DFT results

* Ge2Cd2SeTe3 (P3m1): MS-B86bl calculated E_g 0.0 eV
* cubic Rb2CuTlF6 (Fm-3m, No. 225): AM05 calculated E_g 0.0 eV